Within GGA-PBEsol, the (10-10) surface of HfMoP (P-62m) (5.9 Å film) (remark: doubtful) is found to have an average DOS within approximately ±0.2 eV of the Fermi level of 0.613 states/eV per atom.
C1 Ge1 Si2 (R3m, #160) was studied in r²SCAN, where its average DOS within approximately ±0.2 eV of the Fermi level equals 0.209 states/eV per atom and its mean Fermi speed equals 8.604 10⁵ m/s.
Within rev-vdW-DF2, an isolated sheet of S4 Sn1 Ti1 (P2/m, #10) (1 ML) is found to have an average DOS within approximately ±0.2 eV of the Fermi level of 0.168 states/eV per atom.
A (110)-oriented film of Co1 Fe1 (thickness ~10 Å, Hf replacing the outermost Fe atoms) was studied in r²SCAN, where its average DOS within approximately ±0.2 eV of the Fermi level equals 0.375 states/eV per atom, its spin polarization ratio near the Fermi energy equals 6.95 % and its maximum site-projected spin moment equals 3.102 μB.
In1 Y2 (10-10) (P63/mmc, #194) (13.8 Å thick) was studied in GGA-PBEsol, where its average DOS within approximately ±0.2 eV of the Fermi level equals 1.020 states/eV per atom.
Ge1 Mo1 Si1 (I4mm, #107) was studied in GGA-PBEsol, where its average DOS within approximately ±0.2 eV of the Fermi level equals 0.125 states/eV per atom, its Voigt–Reuss–Hill shear modulus equals 167.6 GPa, its isotropic Young's modulus in the Voigt–Reuss–Hill (VRH) scheme equals 392.5 GPa, its elastic stiffness constant C11 equals 378.1 GPa, its elastic stiffness constant C12 equals 113.8 GPa and its elastic stiffness constant C13 equals 93.67 GPa.
Ag1 Cs1 F3 (100) (I4/mcm, #140) (9.5 Å thick) was studied in WC, where its average DOS within approximately ±0.2 eV of the Fermi level equals 0.240 states/eV per atom.
Within LDA, zincblende SnGe (remark: doubtful) is found to have an average DOS within approximately ±0.2 eV of the Fermi level of 0.073 states/eV per atom.
Within LDA, an isolated sheet of orthorhombic tungsten ditelluride (3-layer slab) is found to have an average DOS within approximately ±0.2 eV of the Fermi level of 0.218 states/eV per atom.
The (11-20) surface of CoCu (R-3m) (6.2 Å film) was studied in GGA-PBE, where its average DOS within approximately ±0.2 eV of the Fermi level equals 1.030 states/eV per atom, its spin polarization ratio near the Fermi energy equals -63.92 % and its maximum site-projected spin moment equals 1.852 μB.
Within r²SCAN, Si2 Ta1 Ti1 (11-20) (R-3m, #166) (5.4 Å thick) is found to have an average DOS within approximately ±0.2 eV of the Fermi level of 0.813 states/eV per atom.
As2 Lu1 Ni4 (001) (P42/mnm, #136) (3.7 Å thick) was studied in GGA-PBEsol, where its average DOS within approximately ±0.2 eV of the Fermi level equals 0.816 states/eV per atom.
Within GGA-PBE, Co1 Cu1 Si4 (11-20) (R-3m, #166) (3.8 Å thick) is found to have an average DOS within approximately ±0.2 eV of the Fermi level of 0.355 states/eV per atom.
Within GGA-PBEsol, Ag1 Cu1 Ni1 Sn1 (110) (F-43m, #216) (8.7 Å thick) (remark: doubtful) is found to have an average DOS within approximately ±0.2 eV of the Fermi level of 0.481 states/eV per atom.
The (001) surface of rock-salt LaSe (Fm-3m) (15.3 Å film) was studied in GGA-PBEsol, where its average DOS within approximately ±0.2 eV of the Fermi level equals 0.553 states/eV per atom.
rocksalt yttrium bismuthide (Fm-3m, #225) was studied in WC, where its average DOS within approximately ±0.2 eV of the Fermi level equals 0.152 states/eV per atom and its mean Fermi speed equals 7.017 10⁵ m/s.